When Cu₃GeO₅ [P6₃/mmc] is calculated with r2SCAN, the largest local moment is 0.62 μB, the volume magnetization μ0M is 0.33 T, the modulus of the electron spin polarization P(EF) is 100 % and the energy by which FM order is favored over the best competing order is 13 meV per magnetic atom.
When Bi₂NiS₄ [R3̄m] is calculated with r2SCAN+rVV10, the largest local moment is 1.42 μB, the volume magnetization μ0M is 0.00 T and the energy by which FM order is favored over the best competing order is -1.1 meV per magnetic atom.
We ran r2SCAN on BaTi₅GaN₂ [Pbcm] and found that its largest local moment is 0.11 μB, its volume magnetization μ0M is 0.00 T, its modulus of the electron spin polarization P(EF) is 0.00 % and its energy by which FM order is favored over the best competing order is -35 meV per magnetic atom.
When CoRu₂ [R3̄m] is calculated with r2SCAN (remark: the magnetic order is undecided), the largest local moment is 2.04 μB, the volume magnetization μ0M is 0.56 T, the modulus of the electron spin polarization P(EF) is 32 % and the energy by which FM order is favored over the best competing order is 1 meV per magnetic atom.
When CoP₂ [P2₁/c] is calculated with r2SCAN, the largest local moment is 0.51 μB, the volume magnetization μ0M is 0.00 T and the energy by which FM order is favored over the best competing order is -30.7 meV per magnetic atom.
When NiTiGeO₅ [P1̄] is calculated with r2SCAN+U, the largest local moment is 1.69 μB, the volume magnetization μ0M is 0.00 T and the energy by which FM order is favored over the best competing order is -2.2 meV per magnetic atom.
When CuFeTeS [P3m1] is calculated with r2SCAN, the largest local moment is 3.28 μB, the volume magnetization μ0M is 0.00 T, the modulus of the electron spin polarization P(EF) is 0.00 % and the energy by which FM order is favored over the best competing order is -155 meV per magnetic atom.
We ran r2SCAN+U+rVV10 on Fe₃TeI₅ [Cm] (remark: the magnetic order is undecided) and found that its largest local moment is 3.69 μB, its volume magnetization μ0M is 0.04 T and its energy by which FM order is favored over the best competing order is -62 meV per magnetic atom.
When FeRhO₃ [P6₃/mmc] is calculated with PBE0, the largest local moment is 3.77 μB, the volume magnetization μ0M is 0.00 T and the energy by which FM order is favored over the best competing order is -266 meV per magnetic atom.
We ran r2SCAN+U on BaCoInO₄ [P1] (remark: the magnetic order is undecided) and found that its largest local moment is 2.84 μB and its volume magnetization μ0M is 0.17 T.
We ran r2SCAN+rVV10 on CoFeSe₃ [C2/m] (remark: the magnetic order is undecided) and found that its largest local moment is 3.42 μB, its volume magnetization μ0M is 0.16 T, its modulus of the electron spin polarization P(EF) is 79 % and its energy by which FM order is favored over the best competing order is -107 meV per magnetic atom.
When MnCoBe₄ [P6₃mc] is calculated with r2SCAN, the largest local moment is 3.13 μB, the volume magnetization μ0M is 0.90 T, the modulus of the electron spin polarization P(EF) is 33 % and the energy by which FM order is favored over the best competing order is 58.4 meV per magnetic atom.